Calculated properties

When a sheet of Sn4SO3 is calculated with DFT-PBEsol, the average nearest-neighbor distance is 2.186 Å, the distance between the outermost atomic planes is 2.745 Å, the lattice parameter along the a axis is 6.840 Å, the cell length b is 9.066 Å, the mean separation ⟨d⟩ between oxygen and its 3 closest neighbors is 2.144 Å and the mean separation ⟨d⟩ between sulfur and its 3 closest neighbors is 2.557 Å. When the trigonal LuF₃ (112̄0) surface (P3̄m1) (5.8 Å film) is calculated with PW91, the ionization energy is 7.7 eV. When the Pb_Ru⁰ defect in tetragonal RuPdZnPb (P4mm) (32-atom cell, from the pure elements) is calculated with DFT-PBEsol, the energy of formation is 1.3 eV. When hexagonal HfN (P6₃/mmc) is calculated with DFT-PBEsol, the mean density of states in a window of roughly ±0.4 eV centred on EF is 0.232 states/eV per atom.